Computed values

## YAgSb2 (P4/nmm), r2SCAN structure
LAK + Boltzmann transport with a constant mean free path results
remark: not checked against measurements
transverse orbital magnetoresistance Δρ/ρ (averaged over three axes, with field times mean free path at 100 T nm): 3.8 %
transverse orbital magnetoresistance Δρ/ρ (averaged over three axes, with field times mean free path at 1000 T nm): 100 %
longitudinal orbital magnetoresistance Δρ/ρ (averaged over three axes, with field times mean free path at 100 T nm): 2.5 %
longitudinal orbital magnetoresistance Δρ/ρ (averaged over three axes, with field times mean free path at 1000 T nm): 33 %

## adsorbate-free Rh(111), Cl atom (bonded to 3 Rh of the surface) of reacted HCl (split into Cl (on Rh) and H (on Rh)), at a coverage of 1.01/nm²
r2SCAN ΔSCF on r2SCAN+rVV10 geometries results
remark: not checked against measurements; other products may be lower
core-level Cl 2p3/2 binding-energy shift (relative to Cl bonded to H in gaseous HCl, after adding the adsorbate-free surface's work function): -3.62 eV
initial-state part of the Cl 2p3/2 shift (relative to Cl bonded to H in gaseous HCl, after adding the adsorbate-free surface's work function): 1.05 eV
final-state (screening) part of the Cl 2p3/2 shift (relative to Cl bonded to H in gaseous HCl, after adding the adsorbate-free surface's work function): -4.67 eV

## O vacancy with 2 added F atoms near the amorphous HfO₂/amorphous In₃GaZn₂O₈ interface, 0.5 Å from interface 1 on the amorphous In₃GaZn₂O₈ side
HSE results
remark: one site in one model; shallow levels aren't counted
stable charge across the gap of amorphous In3GaZn2O8: 0.00 e

## Te-substituted anatase TiO₂ (3 Te on Ti sites per 8 formula units), single SQS, zero stress, space group P1, ideal anatase axes with a ≤ b
PBEsol on r2SCAN+rVV10 geometries results
remark: not checked against measurements; the anatase cell is partly reconstructed
mean Born effective charge of Te along a: 4.50 e
mean Born effective charge of Te along b: 4.36 e
mean Born effective charge of Te along c: 5.88 e
mean Born effective charge of Ti along a: 5.56 e
mean Born effective charge of Ti along b: 5.54 e
mean Born effective charge of Ti along c: 5.41 e

## oxygen vacancy (V_O) close to the interface between amorphous SiO₂ and amorphous InGaZnO₄, layer: amorphous SiO₂, distance from interface 1: 5.6 Å, bonded atoms: 2 Si
r²SCAN results
remark: one site in one model; shallow levels aren't counted
stable charge across the gap of amorphous InGaZnO4: 2 e

## gaseous PCl2
ωB97M-V//PBE0-D3(BJ) results
ground-state spin multiplicity: 2

## an isolated pair of neutral Sn and Ir atoms, lowest electronic state found, head-on collision, by centre-of-mass energy
scalar-relativistic r2SCAN results
remark: not checked against measurements
distance of closest approach (at 1000 eV): 0.752 Å
distance of closest approach (at 3000 eV): 0.555 Å

## bare Ru(0001), reaction Hf(OtBu)4 → Hf(OtBu)3* + OtBu* (Hf(OtBu)4 = tetrakis(tert-butoxo)hafnium) at a full inhibitor layer of pyridine (bound by pyridine → pyridine*; 2.5 per nm²), 1.57 nm² cell
r2SCAN+rVV10 results
remark: the inhibitors move aside, over an unknown barrier
reacting Hf-O distance at the transition state: 3.08 Å
reacting O-Ru distance at the transition state: 2.36 Å

## polar orthorhombic (Pca21) HfO2, (101) film at -2% biaxial strain, single domain, axis 1 the long one and 3 along the polarization as counted from fluorite
r²SCAN results
remark: not checked against measurements
piezoelectric constant d33,f of a clamped film (along its normal): -5.60 pm/V

## InGaZnO₄ (amorphous), In atom (bonded to 5 O; 3.98 Å from the defect) at interstitial H (charge -1; as a hydroxyl; nearest metals Zn at 2.4 Å, Ga at 2.4 Å, Zn at 2.5 Å, In at 2.7 Å and In at 2.8 Å)
LAK on r2SCAN geometries results
remark: such values missed their lab check, which had only other elements; a learned potential made the glass; metals trap two of the electrons, and in HSE06 such forms are almost never as stable as charge +1
quadrupole coupling C_Q of ¹¹⁵In: 231 MHz

## Cu (Fm-3m), Ti-B pair (Ti on Cu's site and interstitial B), 108-site supercell, 2.59 Å apart, sharing 3 host neighbours, B beside 6 Cu
r²SCAN results
remark: not checked against measurements; the lone B has another site of nearly the same energy
binding energy (positive if they attract): 0.267 eV

## a single Co adatom on Nb(110)
transition-state theory on r2SCAN+rVV10 results
remark: this method missed its lab check on barriers; functionals disagree on its spin
rate per path of hopping in the easiest direction (25 °C): 6.3e+06 s⁻¹
rate per path of hopping in the easiest direction (100 °C): 7.9e+07 s⁻¹
rate per path of hopping in the easiest direction (250 °C): 1.4e+09 s⁻¹
rate per path of hopping in the easiest direction (400 °C): 6.9e+09 s⁻¹

## polar orthorhombic (Pca21) HfO2 with Ba on 3.12% of the cation sites and compensating vacancies on 1.56% of the O sites, (001) film at 0% biaxial strain, one quasi-random Hf31BaO63 cell, uniform polarization reversal through the tetragonal structure
HSE06 on r2SCAN+rVV10 geometries results
remark: the tetragonal structure is distorted
calculated band gap (at the transition state): 5.99 eV

## NMe3 adsorbed on Si(100)-(2×1), with one OH and one H on each dimer, and every OH on the same side of the row, coverage 0.85 × 10¹⁴ cm⁻², molecular state
HSE06-D3//r2SCAN+rVV10 results
remark: not checked against measurements
adsorption energy (negative if bound): -0.75 eV

## fluorinated α-Al₂O₃(0001), θ(F) = 15.3 nm⁻², ligand transfer F* + Zn(CH3)2 → CH3* + ZnF(CH3), which hands CH3 to a top Al atom (originally bonded to 3 O and 3 F), 1.37 nm² slab cell
RPBE//r2SCAN+rVV10 results
remark: not checked against measurements
adsorption energy before reaction (negative if bound): 0.17 eV
reaction energy (from the separated reactants to the separated products, in the surface's lowest form found): 1.91 eV

## amorphous In-Ga-Zn-O (In:Ga:Zn = 3:1:2), Zn atom (bonded to 4 O; 2.91 Å from the defect) at an O vacancy (charge 0; the missing O was bonded to 1 In, 1 Ga and 2 Zn; nearest metals Ga at 1.7 Å, In at 1.9 Å, Zn at 2.4 Å, Zn at 2.9 Å and Zn at 2.9 Å)
r²SCAN results
remark: such values missed their lab check; a learned potential made the glass; includes a lasting rearrangement of the glass
quadrupole coupling C_Q of ⁶⁷Zn: 19.5 MHz
field-gradient asymmetry η: 0.55

## an extra Mo atom in organosilicate glass (SiCOH) with one methyl group to three Si, Fermi level at mid-gap
r²SCAN results
remark: not checked against measurements; the glass is a bond-switching model; a higher charge may be more stable
most stable charge state: 1 e

## [Cu(H₂O)₆]²⁺ + CH₄N₂O ⇌ [Cu(CH₄N₂O)(H₂O)₅]²⁺ + H₂O in water, ligand, in any protonation state: urea
ωB97M-V/SMD//B3LYP-D4 with 12 explicit outer waters results
remark: this method missed its lab check; the method's mean absolute error on like measurements is 1.8 log units
log10 of the binding constant at 25 °C: 0.8
standard Gibbs energy of reaction at 25 °C: -4.3 kJ/mol

## gas-phase dissociative ionization e⁻ + IrMeCl2 → IrMeCl⁺ + Cl + 2 e⁻
ωB97M-V//ωB97X-D3(BJ) results
remark: not checked against measurements
thermochemical threshold energy at 0 K: 12.19 eV

## AlMe2Cl adsorbed on a free monolayer of WSe2, coverage 0.66 × 10¹⁴ cm⁻², molecular state
ωB97M-V//r2SCAN+rVV10 results
remark: not checked against measurements; counts from the monomer, though the vapour can be largely dimers
adsorption energy (negative if bound): -0.65 eV

## gas-phase dissociative ionization e⁻ + InCl2(NEtMe) → InCl2⁺ + NEtMe + 2 e⁻
B2GP-PLYP-D3(BJ)//ωB97X-D3(BJ) results
remark: not checked against measurements
thermochemical threshold energy at 0 K: 10.54 eV

## 4H-silicon carbide, silver substituting for silicon, Si(h) site, total magnetization 2 μ_B (q = -1) and 1 μ_B (q = -2)
HISS results
remark: the spin is unsure; such values missed their lab check
emission width at 0 K (electron capture at charge -1): 0.35 eV
emission width at 0 K (hole capture at charge -2): 0.34 eV

## amorphous SiO₂ with a surface OH density of 4.1 nm⁻², surface O atom (bonded to Si, and to Hf of the adsorbate; accepting an H bond from O; 0.6 Å below the adsorbate-free surface's top heavy atom; one of 2 alike) beside the adsorbed product of the step O-H* + O-Hf(C5H5)(NMe2)2* → (O)2Hf(C5H5)(NMe2)* + HNMe2 (earlier: HfCp(NMe2)3 binds at O-H and loses NMe2 as HNMe2), at a coverage of 0.69/nm²
PBEsol ΔSCF on r2SCAN+rVV10 geometries results
remark: its lab check passed, but had no case like this; one small patch, and a learned potential made the glass; the surface is metastable, as it has a lower form; the product may have lower forms
core-level O 1s binding energy (from the vacuum level of the adsorbate-free surface, calibrated to one measured line): 537.26 eV
core-level O 1s binding-energy shift (relative to the substrate's own line): -0.91 eV

## AuCd3 (P63cm), r2SCAN structure
LAK results
mean Fermi velocity: 12.5 ×10⁵ m/s